When B2 Mn1 Ta2 (P4/mbm, no. 127) is calculated with r2SCAN, the DOS at EF with SOC is 0.41 per eV per atom and the E_coh with spin-orbit coupling is 6.83 eV per atom.
When Au1 La1 Pd2 (Pmma, no. 51) is calculated with r2SCAN, the DOS at EF with SOC is 0.27 per eV per atom.
We ran r2SCAN on Mn1 S8 Ta3 (P63mc, no. 186) and found that its DOS at EF with SOC is 0.29 per eV per atom and its E_coh with spin-orbit coupling is 5.17 eV per atom.
We ran r2SCAN on Cl1 P5 Pu6 (C2/m, no. 12) and found that its DOS at EF with SOC is 1.05 per eV per atom.
When Ga1 Sn2 Y8 (C2/m, no. 12) is calculated with r2SCAN, the DOS at EF with SOC is 0.85 per eV per atom.
When Sn3 Y1 (Amm2, no. 38) is calculated with r2SCAN, the DOS at EF with SOC is 0.46 per eV per atom.
We ran r2SCAN on Ga2 Ge1 Ta5 (I4/mcm, no. 140) and found that its DOS at EF with SOC is 0.61 per eV per atom.
We ran r2SCAN on C2 Pt1 Zr4 (Cmcm, no. 63) and found that its DOS at EF with SOC is 0.42 per eV per atom and its E_coh with spin-orbit coupling is 7.05 eV per atom.
We ran r2SCAN on Ag1 La5 Sn2 (I4/mmm, no. 139) and found that its DOS at EF with SOC is 1.02 per eV per atom.
When Cu6 Pd12 Sb1 (R-3, no. 148) is calculated with r2SCAN, the DOS at EF with SOC is 0.59 per eV per atom.
We ran r²SCAN+rVV10 on Ga2SnBi (P21/m) and found that its DOS at EF with SOC is 0.45 per eV per atom.
We ran r²SCAN+rVV10 on Se4 Ta2 Te2 V1 (P3m1, no. 156) and found that its DOS at EF with SOC is 0.37 per eV per atom.
We ran r2SCAN on Au3 Ca2 In4 (Pnma, no. 62) and found that its DOS at EF with SOC is 0.40 per eV per atom.
When Eu5Pt2 (C2/c) is calculated with r2SCAN, the DOS at EF with SOC is 0.92 per eV per atom.
We ran r2SCAN on C3 Hf2 Ta1 (Pnma, no. 62) and found that its DOS at EF with SOC is 0.22 per eV per atom and its E_coh with spin-orbit coupling is 8.05 eV per atom.
When La2 Ni4 P3 Sb1 (P-4m2, no. 115) is calculated with r2SCAN, the DOS at EF with SOC is 0.43 per eV per atom.
We ran r2SCAN on Ca1 Mg4 Sn2 (P42/mnm, no. 136) and found that its DOS at EF with SOC is 0.36 per eV per atom.
When Au1 Hf1 Pd1 (P4/nmm, no. 129) is calculated with r2SCAN, the DOS at EF with SOC is 0.32 per eV per atom.
We ran r2SCAN on Hf1 In1 Ti1 Zr1 (P4/nmm, no. 129) and found that its DOS at EF with SOC is 0.97 per eV per atom.
When Hf6CrIn2 (P-62m) is calculated with r2SCAN, the DOS at EF with SOC is 0.82 per eV per atom.
We ran r2SCAN on CaLaAu2 (Amm2) and found that its DOS at EF with SOC is 0.67 per eV per atom.
We ran r²SCAN+rVV10 on Ag1 Au3 Ba2 Bi4 (P-4m2, no. 115) and found that its DOS at EF with SOC is 0.33 per eV per atom.
When Au4 Y2 Zn5 (Fmmm, no. 69) is calculated with r2SCAN, the DOS at EF with SOC is 0.25 per eV per atom.
When Ba2 Bi3 La4 N2 (I4/mmm, no. 139) is calculated with r²SCAN+rVV10, the DOS at EF with SOC is 0.31 per eV per atom.